First-principles data

compound & case & theory & remark & result \\
\hline
TiO$_{2}$ in its rutile form & (101) film strained 50% of the way to the lattice of RhO2, space group P21/c, the ideal rutile cell's axes & PBEsol & the same calculation in r2SCAN+rVV10 missed its lab check; r2SCAN+rVV10 missed a lab check of how strain shifts anatase's soft mode; undoped rutile TiO2 comes out much too soft & soft-mode frequency along a 76 cm-1; soft-mode frequency along b 111 cm-1; soft-mode frequency along c 76 cm-1; soft-mode share of the ionic permittivity along a 0.38; soft-mode share of the ionic permittivity along b 0.94; soft-mode share of the ionic permittivity along c 0.84 \\
a regular In-O bond near the interface of amorphous SiO2 on amorphous InGaZnO4 (model 2) & 0.2 Å into the amorphous SiO2 from interface 2, total charge 0, reaction: In-O + H2O → In-OH + H-O & r²SCAN + harmonic transition-state theory & one path at one site in one model; the bonds that change differ from those named; the reactants have a lower arrangement; only H's modes are counted, with one too many at the saddle; no tunnelling; not checked against measurements & kinetic isotope effect on the forward rate, hydrogen over deuterium (at 125 °C) 1.1; kinetic isotope effect on the forward rate, hydrogen over deuterium (at 400 °C) 1.1 \\
low-density amorphous InGaZnO$_{4}$ (5.24 g/cm³) containing one interstitial O$_{2}$ molecule & adjacent to a void, where the charge 0 state is a triplet O$_{2}$ molecule with no metal bound to either O, Fermi energy at the conduction band edge, relative to gaseous O$_{2}$ & DD-PBE0 & a learned potential made the glass; not checked against measurements, and a related check on crystals missed; without dispersion; one site in one model; includes a lasting rearrangement of the glass & formation energy (charge -1) -0.84 eV; formation energy (charge -2) -2.31 eV \\
wurtzite AlN with Lu on 16.7% of the cation sites & (0001) film at +3% biaxial strain, one quasi-random Al40Lu8N48 cell & r²SCAN+rVV10 & not checked against measurements & lattice constant a 3.303 Å; lattice constant c 4.912 Å \\